First-principles data

| Formula | Symmetry | System | Functional | Result |
|---|---|---|---|---|
| HgOsO4 | #65 | - | DFT-r2SCAN | calculated energy band gap 1.29 eV |
| La15TcO15Se4S8F | Pm | (010) surface | DFT-r2SCAN | surface energy per unit area 0.71 J m-2 |
| CaGd2MgAlSi3O11N | #22 | - | DFT-r2SCAN | shear modulus G 98 GPa; Young's modulus 245 GPa |
| Er3CoI3(10-1) slab | #11 | nonmagnetic calculation | r2SCAN+rVV10 | WF 3.76 eV |
| Ag2ZrO3 | #12 | - | DFT-r2SCAN | volumetric mass density 6.45 g/cc; E_hull (compound itself excluded from the hull) 53 meV per atom; crystal binding energy relative to isolated atoms 5.22 eV per atom |
| LaInTiO5 | #62 | - | DFT-r2SCAN | total magnetic moment per atom 0.00 Bohr magnetons per atom |
| Tl5Nb3Se6 | #157 | - | r2SCAN+rVV10 | volume per atom 25.7 Å³/atom |
| Mg4NiV3P16O48 | #2 | - | r2SCAN+U | ΔE_f -2.54 eV per atom |
| Ba2PbZrO6 | #148 | - | DFT-r2SCAN | volumetric mass density 7.29 g/cc; E_hull (compound itself excluded from the hull) -5 meV per atom; crystal binding energy relative to isolated atoms 5.71 eV per atom |
| ZrWTeO8 | #3 | - | DFT-r2SCAN | total magnetic moment per atom 0.00 Bohr magnetons per atom |
| Ca4TiSnGe4F30 | R-3 | - | DFT-HSE06 | calculated E_g (with SOC) 4.49 eV |
| CsTb7Ni4Cu12Si14Sb2 | #123 | - | DFT-r2SCAN | particle elongation (Gibbs–Wulff construction) 1; flatness of the crystal's equilibrium form 4.82; relative area of the most exposed facet family in the Wulff construction 71 %; Wulff-shape surface energy Σγ_hkl A_hkl/ΣA_hkl 0.63 J m-2; energy of formation of a 5 nm nanocrystal -0.525 eV per atom; particle sphericity from the Wulff construction 0.63 |
| Mg15BeO16 | Cm | - | r2SCAN0 | ΔE_f -2.96 eV per atom |
| ZrPt5Al | #12 | - | DFT-PBEsol | shear modulus G 99 GPa; Young's modulus 260 GPa |
| TiZn16Sn7Si8As32 | #81 | - | r2SCANh | volume per atom 23.1 Å³/atom |
| Zr2O3Te | P4/nmm | - | r2SCAN+rVV10 | ΔE_f -3.08 eV per atom |